Calculated properties

PBEsol (partly with r²SCAN force constants) + T-matrix and Boltzmann transport predicts that As replacing Si (AsSi) in β-Si₃N₄ in P6₃/m, #176 (orientationally averaged, 1×10²⁰ cm⁻³ defects in the -1 charge state, As displaced on relaxation into an interstitial–vacancy-like pair, without phonon–carrier scattering) (remark: the same calculation in r2SCAN missed its lab check on dopants that give free carriers; the defect's scattering is probably a little low; may not be converged in the phonon mesh; this method makes the pure crystal's conductivity far too high) has an increase in thermal resistivity at 300 K of 8.6 m K/kW.